## Pb2CaB6O12 (R-3), -1.5% biaxial strain in the (0001) plane
r2SCAN+rVV10 results
cell volume per atom: 11.4 Å³/atom

## Sn2Re2S7Se (P3m1)
r²SCAN results
remark: doubtful: it includes the strain energy of another functional's geometry
formation energy from the elements: -0.33 eV/atom

## In5RuHf (P4/mmm)
PET-OMat-S (machine-learned potential) results
modulus of rigidity (Hill average): 28.94 GPa
E_Hill: 77.71 GPa
second-order elastic constant C11: 128.7 GPa
second-order elastic constant C12: 45.30 GPa
second-order elastic constant C13: 72.39 GPa
second-order elastic constant C33: 103.7 GPa

## SnGeSc4Se8 (R3m)
r²SCAN results
CBM effective mass: 0.91 m_e